| Crystal | Space group | Method | Result |
|---|---|---|---|
| SnZrO3 | R-3 | perturbation theory (r2SCAN) | clamped-ion permittivity ε∞ used for AMSET transport calculations 4.6 |
| ScInTe3 | R3m | DFT (r2SCAN) | net magnetic moment μ 0.0 μB per atom |